Within RPBE//rev-vdW-DF2, RuO₄(ads) → RuO₃(ads) + O(ads) on Ru(0001) at a NH precoverage of 7.9 nm⁻² (1.02 nm² cell) (remark: the layer rearranges into a higher form than its reference, and a lower one may exist; the clean surface's value is doubtful; the top lies below the separated reactants or products) is found to have an E_TS(covered) − E_TS(clean), both relative to the gas phase of 1.24 eV.